First-principles data

According to RPBE at r²SCAN's lattice, the O_F defect in fluorite CaF2 (defect charge -1, local symmetry Td) has a ⟨d(O–Ca)⟩ over 4 Ca neighbors of the defect O of 2.210 angstrom.